transition-state theory on r²SCAN+rVV10 gives one Cl2 molecule in organosilicate glass (SiCOH) with CH3/Si = 1/3 (Si30C10O55H30 model) (at the bottleneck of one cell, in a ring of 13 Si and 13 O atoms, centered 1.66 Å from the nearest atom of the unperturbed glass, shortest contact Cl–H 2.61 Å) (remark: not checked against measurements; the glass is a bond-switching model; may hold only below about 10^4 Pa; a lower path may be missing; uncertain by an order of magnitude or more; a real film may be far more permeable) a decimal logarithm of the permeability P (mol m⁻¹ s⁻¹ Pa⁻¹) of that simulation cell in the dilute-gas limit at 25 °C of -27.4.
transition-state theory on r²SCAN+rVV10 predicts that one H2 molecule in phosphosilicate glass with one P to eight Si (modelled as Si32P4O74) (at one cell's bottleneck, in a ring of 9 Si, 2 P and 11 O atoms, centred 1.42 Å from the nearest atom of the undisturbed glass, closest contact H to O 1.98 Å) (remark: not checked against measurements; the glass is a bond-switching model; uncertain by an order of magnitude or more; a real film may be far more permeable) has a decimal logarithm of the permeability P (mol m⁻¹ s⁻¹ Pa⁻¹) of that simulation cell in the dilute-gas limit at 25 °C of -22.8, a decimal logarithm of the permeability P (mol m⁻¹ s⁻¹ Pa⁻¹) of that simulation cell in the dilute-gas limit at 200 °C of -19.2, a decimal logarithm of the permeability P (mol m⁻¹ s⁻¹ Pa⁻¹) of that simulation cell in the dilute-gas limit at 400 °C of -17.3 and a decimal logarithm of the permeability P (mol m⁻¹ s⁻¹ Pa⁻¹) of that simulation cell in the dilute-gas limit at 900 °C of -15.3.
transition-state theory on r²SCAN+rVV10 gives one CO2 molecule in amorphous Si:H at 10 at.% H concentration (cell composition H12Si108) (one simulation cell's bottleneck, ring of 16 Si atoms, centered 1.52 Å from the closest atom of the pristine glass, closest contact C···H = 1.97 Å) (remark: not checked against measurements; a learned potential made the glass; for the intact gas, which may also react with the glass; uncertain by an order of magnitude or more; a real film may be far more permeable) a decimal logarithm of the permeability P (mol m⁻¹ s⁻¹ Pa⁻¹) of that simulation cell in the dilute-gas limit at 25 °C of -40.9, a decimal logarithm of the permeability P (mol m⁻¹ s⁻¹ Pa⁻¹) of that simulation cell in the dilute-gas limit at 200 °C of -31.7 and a decimal logarithm of the permeability P (mol m⁻¹ s⁻¹ Pa⁻¹) of that simulation cell in the dilute-gas limit at 400 °C of -26.9.
transition-state theory on PBE0-D3(BJ) on r²SCAN+rVV10 geometries predicts that one N2 molecule in hydrogenated amorphous carbon (a-C:H) with 36% H (modelled as C96H54) (remark: not checked against measurements; the glass is a bond-switching model; for the intact gas, which may also react with the glass; uncertain by an order of magnitude or more; a real film may be far more permeable) has a lg P at 25 °C (permeability P in mol/(m·s·Pa), dilute permeant, median over 5 cells) of -47.3, a lg P at 200 °C (permeability P in mol/(m·s·Pa), dilute permeant, median over 5 cells) of -35.4 and a lg P at 400 °C (permeability P in mol/(m·s·Pa), dilute permeant, median over 5 cells) of -29.3.
transition-state theory on rev-vdW-DF2 on r²SCAN+rVV10 geometries gives one NH3 molecule in vitreous SiO2 (remark: not checked against measurements; a learned potential made the glass; may hold only below about 10^3 Pa; uncertain by an order of magnitude or more; a real film may be far more permeable; in some cells a lower path may be missing) a lg P at 25 °C (permeability P in mol/(m·s·Pa), dilute permeant, median over 5 cells) of -20.2.
transition-state theory on rev-vdW-DF2 on r²SCAN+rVV10 geometries gives one CO molecule in amorphous Si28B24N54C8H10 cell representing SiBCN with 8 at.% H (remark: not checked against measurements; the glass is a bond-switching model; for the intact gas, which may also react with the glass; may be too low, as a cell with no path isn't counted; uncertain by an order of magnitude or more; a real film may be far more permeable) a lg P at 200 °C (permeability P in mol/(m·s·Pa), dilute permeant, median over 4 cells) of -27.4 and a lg P at 400 °C (permeability P in mol/(m·s·Pa), dilute permeant, median over 4 cells) of -23.9.
transition-state theory on rev-vdW-DF2 on r²SCAN+rVV10 geometries predicts that one NO molecule in amorphous SiOCN with 11% H (modelled as Si40O40N18C10H14) (remark: not checked against measurements; the glass is a bond-switching model; the search can miss sites where the gas takes an electron or reacts; may hold only below about 10^5 Pa; uncertain by an order of magnitude or more; a real film may be far more permeable; in some cells the top is approximate, as no saddle converged, or the gas only turns or shifts at the saddle) has a lg P at 25 °C (permeability P in mol/(m·s·Pa), dilute permeant, median over 5 cells) of -25.2.
transition-state theory on r²SCAN+rVV10 predicts that one H2O molecule in vitreous Si4O5N2 (bottleneck of one supercell, Si6N3O3 ring, centered 1.77 Å from the nearest atom of the pristine host, shortest guest–host distance 1.87 Å for H···N) (remark: not checked against measurements; a learned potential made the glass; may hold only below about 10^2 Pa; for the intact gas, which may also react with the glass; uncertain by an order of magnitude or more; a real film may be far more permeable) has a decimal logarithm of the permeability P (mol m⁻¹ s⁻¹ Pa⁻¹) of that simulation cell in the dilute-gas limit at 25 °C of -24.1.
transition-state theory on r²SCAN on r²SCAN+rVV10 geometries predicts that one NO molecule in bridged organosilica glass (SiCOH) with 25% CH2 and 75% O bridges (simulated as Si32C16O48H32) (remark: not checked against measurements; the glass is a bond-switching model; the search can miss sites where the gas takes an electron or reacts; uncertain by an order of magnitude or more; a real film may be far more permeable) has a lg P at 25 °C (permeability P in mol/(m·s·Pa), dilute permeant, median over 5 cells) of -25.5, a lg P at 200 °C (permeability P in mol/(m·s·Pa), dilute permeant, median over 5 cells) of -21.6 and a lg P at 400 °C (permeability P in mol/(m·s·Pa), dilute permeant, median over 5 cells) of -19.6.
transition-state theory on r²SCAN+rVV10 predicts that one HF molecule in amorphous silicon oxycarbide with 9% C and no H (modelled as Si42C10O64) (at one cell's bottleneck, in a ring of 8 Si, 2 C and 6 O atoms, centred 1.92 Å from the nearest atom of the undisturbed glass, closest contact H to O 1.54 Å) (remark: not checked against measurements; the glass is a bond-switching model; for the intact gas, which may also react with the glass; uncertain by an order of magnitude or more; a real film may be far more permeable) has a decimal logarithm of the permeability P (mol m⁻¹ s⁻¹ Pa⁻¹) of that simulation cell in the dilute-gas limit at 200 °C of -30.1, a decimal logarithm of the permeability P (mol m⁻¹ s⁻¹ Pa⁻¹) of that simulation cell in the dilute-gas limit at 400 °C of -25.7 and a decimal logarithm of the permeability P (mol m⁻¹ s⁻¹ Pa⁻¹) of that simulation cell in the dilute-gas limit at 900 °C of -21.3.
transition-state theory on r²SCAN+rVV10 gives one Ar atom in vitreous AlN (remark: not checked against measurements; a learned potential made the glass; uncertain by an order of magnitude or more; a real film may be far more permeable; in some cells a lower path may be missing, or one of the path's saddles is unconfirmed, so the barrier may be too low) a lg P at 25 °C (permeability P in mol/(m·s·Pa), dilute permeant, median over 5 cells) of -139.5, a lg P at 200 °C (permeability P in mol/(m·s·Pa), dilute permeant, median over 5 cells) of -93.2 and a lg P at 400 °C (permeability P in mol/(m·s·Pa), dilute permeant, median over 5 cells) of -69.8.
transition-state theory on PBE0-D3(BJ) on r²SCAN+rVV10 geometries predicts that one N2 molecule in amorphous Ta2O5 (remark: not checked against measurements; a learned potential made the glass; uncertain by an order of magnitude or more; a real film may be far more permeable; in some cells a lower path may be missing, or what the saddle joins is unconfirmed, or the top is approximate, as no saddle converged) has a lg P at 25 °C (permeability P in mol/(m·s·Pa), dilute permeant, median over 5 cells) of -65.5, a lg P at 200 °C (permeability P in mol/(m·s·Pa), dilute permeant, median over 5 cells) of -47.0 and a lg P at 400 °C (permeability P in mol/(m·s·Pa), dilute permeant, median over 5 cells) of -37.6.
transition-state theory on r²SCAN+rVV10 gives one CO2 molecule in SiO2 glass with six Si atoms per OH group (represented by Si36O75H6) (diffusion bottleneck in a single cell, its center 2.14 Å from the closest atom of the guest-free glass, closest contact d(O–H) = 1.83 Å) (remark: not checked against measurements; the glass is a bond-switching model; may hold only below about 10^4 Pa; a lower path may be missing; uncertain by an order of magnitude or more; a real film may be far more permeable) a decimal logarithm of the permeability P (mol m⁻¹ s⁻¹ Pa⁻¹) of that simulation cell in the dilute-gas limit at 25 °C of -19.8.
transition-state theory on r²SCAN on r²SCAN+rVV10 geometries predicts that one H2 molecule in Si30B8O72 model of borosilicate glass with four B for every 15 Si (remark: not checked against measurements; the glass is a bond-switching model; uncertain by an order of magnitude or more; a real film may be far more permeable; in some cells one of the path's saddles is unconfirmed, so the barrier may be too low) has a lg P at 25 °C (permeability P in mol/(m·s·Pa), dilute permeant, median over 5 cells) of -21.6, a lg P at 200 °C (permeability P in mol/(m·s·Pa), dilute permeant, median over 5 cells) of -18.4, a lg P at 400 °C (permeability P in mol/(m·s·Pa), dilute permeant, median over 5 cells) of -16.8 and a lg P at 900 °C (permeability P in mol/(m·s·Pa), dilute permeant, median over 5 cells) of -15.0.
transition-state theory on r²SCAN+rVV10 predicts that one HF molecule in fluorosilicate glass (SiOF) with 7% F (modelled as Si36F8O68) (at one cell's bottleneck, in a ring of 13 Si and 13 O atoms, centred 2.34 Å from the nearest atom of the undisturbed glass, closest contact H to O 1.80 Å) (remark: not checked against measurements; the glass is a bond-switching model; uncertain by an order of magnitude or more; a real film may be far more permeable) has a decimal logarithm of the permeability P (mol m⁻¹ s⁻¹ Pa⁻¹) of that simulation cell in the dilute-gas limit at 200 °C of -12.6, a decimal logarithm of the permeability P (mol m⁻¹ s⁻¹ Pa⁻¹) of that simulation cell in the dilute-gas limit at 400 °C of -13.1 and a decimal logarithm of the permeability P (mol m⁻¹ s⁻¹ Pa⁻¹) of that simulation cell in the dilute-gas limit at 900 °C of -13.6.
transition-state theory on rev-vdW-DF2 on r²SCAN+rVV10 geometries gives one Ar atom in vitreous HfSiO4 (remark: not checked against measurements; a learned potential made the glass; uncertain by an order of magnitude or more; a real film may be far more permeable; in some cells the top is approximate, as no saddle converged) a lg P at 25 °C (permeability P in mol/(m·s·Pa), dilute permeant, median over 5 cells) of -51.3, a lg P at 200 °C (permeability P in mol/(m·s·Pa), dilute permeant, median over 5 cells) of -37.6, a lg P at 400 °C (permeability P in mol/(m·s·Pa), dilute permeant, median over 5 cells) of -30.6 and a lg P at 900 °C (permeability P in mol/(m·s·Pa), dilute permeant, median over 5 cells) of -23.6.